Computed values

We ran HSE06 on Pt2CuZn5 in I4/mmm, tetragonal and found that its volume is 14.0 Å³ per atom.
When Ge3Ga3Sb3Se2S in P31m, trigonal is calculated with HSE06+D3(BJ), the bulk modulus is 36 GPa.
When TaMoCuPt in Pmmm, orthorhombic is calculated with PBEsol, the bulk modulus is 246 GPa.
When AuIn2 in I4/mcm, tetragonal is calculated with TM, the formation energy is -0.16 eV per atom. Experiment gives AuIn2 (Fm-3m) a formation enthalpy of -18 kcal/mol (298.15 K).
We ran HSE06+BSE on MgZn2S3 in Cmc2_1, orthorhombic and found that its refractive index at 589 nm with excitons is 2.419.
We ran HSE06 on KLiCu2Br4 in I222, orthorhombic (+1% uniaxial strain along [010]) and found that its calculated smallest direct gap is 4.297 eV.
We ran r2SCAN on BeCu2 in I4/mmm, tetragonal (on the lattice of BeAu2) and found that its resistivity times mean free path, ρλ (in the basal plane) is 8.328 10⁻¹⁶ Ω m² and its resistivity times mean free path, ρλ (along c) is 9.399 10⁻¹⁶ Ω m².
We ran PBEsol on Be2Zn3S4Te in R3m, rhombohedral and found that its static dielectric constant is 8.8.
We ran r²SCAN+SOC on HfTiAg in P4/nmm, tetragonal and found that its volume is 18.7 Å³ per atom.
When Mg4RhNi in I422, tetragonal is calculated with PBEsol, the elastic constant C33 is 121.6 GPa, the elastic constant C44 is 33.21 GPa, the Poisson's ratio (Hill average) is 0.296, the longitudinal speed of sound in a polycrystal is 5.199 km/s, the transverse speed of sound in a polycrystal is 2.801 km/s and the elastic Debye temperature is 358.6 K.
We ran PBEsol on CaMgIn4O8 in Pm, monoclinic and found that its shear modulus (Hill average) is 32.76 GPa, its Young's modulus (Hill average) is 86.15 GPa, its highest zone-centre vibration of the computed cell is 647.9 cm⁻¹, its Poisson's ratio (Hill average) is 0.315, its longitudinal speed of sound in a polycrystal is 4.654 km/s and its transverse speed of sound in a polycrystal is 2.418 km/s.
We ran SCAN on TaAg2Al3 in P4mm, tetragonal and found that its density of states within about 0.2 eV of the Fermi level is 0.406 states/eV per atom.
When CaF2-type PtGa2 is calculated with PBEsol, the lowest optical phonon at the zone centre (negative if imaginary) is 166.4 cm⁻¹, the electron-phonon coupling constant λ is 0.673 and the electrons' mean free path at 300 K is 7.654 nm.
When Cu2CdZrS2Se2 in Fmm2, orthorhombic is calculated with HISS (remark: doubtful), the hole mass (harmonic mean over directions) is 1.032 m_e.
When B2 CoFe (-1% biaxial strain in the (111) plane) is calculated with HSE06, the lowest optical phonon at the zone centre (negative if imaginary) is 273.8 cm⁻¹.
When TiPt3In2 in P4/mmm, tetragonal is calculated with AM05, the density of states within about 0.2 eV of the Fermi level is 0.353 states/eV per atom.
When ScInS2 in R-3m is calculated with r2SCAN, the hole mass (harmonic mean over directions) is 0.292 m_e.
When PtGe2 in Pnnm, orthorhombic is calculated with HISS, the density of states within about 0.2 eV of the Fermi level is 0.256 states/eV per atom.
When Co4Pt in Immm is calculated with PBEsol, the lowest optical phonon at the zone centre (negative if imaginary) is 104.7 cm⁻¹.
We ran MS0 on Nb4C3N in P4/mmm, tetragonal and found that its volume is 11.0 Å³ per atom.
We ran PBEsol on Mn2N in P6_3/mmc, hexagonal (remark: without LO-TO splitting) and found that its highest zone-center phonon frequency is 607 cm⁻¹.
We ran HSE06 on Mn in R-3m, rhombohedral (at 5 GPa) (remark: doubtful: the cells may differ in a second way, such as a distortion that only some of them made, so their differences needn't come from the stated change) and found that its density of states within about 0.2 eV of the Fermi level is 0.839 states/eV per atom and its mean Fermi velocity is 3.783 10⁵ m/s.
We ran SevenNet-l3i5 (machine-learned potential) on SrGeSeO6 in P312, trigonal (remark: without LO-TO splitting) and found that its highest zone-center phonon frequency is 671 cm⁻¹.
When LiZrNO in Pmmn, orthorhombic is calculated with PBEsol, the mean electron effective mass is 0.67 electron masses.
We ran r2SCAN on RbClF6 in R-3m, rhombohedral and found that its formation energy is -1.28 eV per atom.
We ran LDA on beta1-Cu3Al in Fm-3m (-1% uniaxial strain along [001]) and found that its volume is 11.7 Å³ per atom.
When LaCoPoO6 in P312, trigonal (+4.5% biaxial strain in the (0001) plane) is calculated with HISS, the calculated band gap is 3.06 eV.
We ran PET-OMat-S (machine-learned potential) on ScInY2N4 in C2/m and found that its bulk modulus is 166 GPa.
When Ga2Al5P7 in R3m, rhombohedral is calculated with PET-OMat-S+D3(BJ) (machine-learned potential), the elastic constant C44 is 42.71 GPa, the Poisson's ratio (Hill average) is 0.264, the Vickers hardness (empirical estimate) is 7.290 GPa, the longitudinal speed of sound in a polycrystal is 7.233 km/s, the transverse speed of sound in a polycrystal is 4.095 km/s and the elastic Debye temperature is 497.5 K.
When AgAlCOCl4 in P-1 is calculated with LDA (remark: doubtful), the hole mass (harmonic mean over directions) is 3.097 m_e.
When Ca2Zn2Sb2O in P6_3/mmc, hexagonal is calculated with PBEsol, the mean electron effective mass is 0.30 electron masses.
When HfMoSn2S8 in C2/m, monoclinic is calculated with PET-OMat-S (machine-learned potential), the volume is 23.7 Å³ per atom.